Simulation summary

When Si5C in P3m1 (+1.6% biaxial strain in the (0001) plane) is calculated with GFN1-xTB (tight binding), the energy difference ΔE with respect to the unstrained lattice is 4.821 meV atom⁻¹ and the mean in-plane stress (negative in compression) is 2.734 GPa. When trigonal Al4AsB2P5 in P3m1, no. 156 (+1.5% biaxial strain in the (0001) plane, other dimensions held) is calculated with AM05, the energy difference ΔE with respect to the unstrained lattice is 5.054 meV atom⁻¹ and the mean in-plane stress (negative in compression) is 2.958 GPa. When Ga4AlP3As2 in R3m (+1.5% biaxial strain in the (10-10) plane) is calculated with MACE-MPA-0+D3(BJ) (machine-learned potential), the energy difference ΔE with respect to the unstrained lattice is 4.544 meV atom⁻¹ and the mean in-plane stress (negative in compression) is 2.260 GPa. When Mg2NbPd3 in P4/mmm (+2% biaxial strain in the (100) plane) is calculated with vdW-DF (remark: doubtful), the energy difference ΔE with respect to the unstrained lattice is 8.327 meV atom⁻¹.